Computed values

According to MACE-MPA-0 (machine-learned potential), a neutral P interstitial in In5GaP4Sb2 in C222 (24-atom cell, from the pure elements) has an energy of formation of 1.84 eV.
According to DFT (LDA), a neutral vacant aluminum site (5-fold site) in Al4La in I4/mmm (lanthanum-rich, 25 atoms/cell) (remark: doubtful: it includes the strain energy of another functional's geometry) has an energy of formation of 0.13 eV.
According to MS1, a neutral vacant manganese site in FeMnSnTa in F-43m (32-atom supercell, elemental reference states) (remark: doubtful: it includes the strain energy of another functional's geometry) has an energy of formation of 5.96 eV.
According to hybrid DFT (HSE06), neutral oxygen at an interstitial site in CaIn9Y2 in P4/mmm (24-atom supercell, elemental reference states) (remark: doubtful: it includes the strain energy of another functional's geometry) has an energy of formation of -2.31 eV.
According to SevenNet-0 (machine-learned potential), neutral cobalt on the calcium site in CaCo4La in F-43m (24-atom supercell, elemental reference states) has an energy of formation of 0.71 eV.
According to DFT (r2SCAN), a neutral vacant silicon site (site 2 of 3) in AlFe4Si3 in P4/mmm (32-atom supercell, elemental reference states) has an energy of formation of 4.24 eV.
According to DFT-PBEsol, neutral nickel on the lithium site in F3LiNi in R-3 (40-atom supercell, elemental reference states) has an energy of formation of 5.21 eV.
According to WC, neutral zirconium on the indium site (site 1 of 2) in InZr3 in P63/mmc (zirconium-rich, 32 atoms/cell) (remark: doubtful: it includes the strain energy of another functional's geometry) has an energy of formation of 0.34 eV.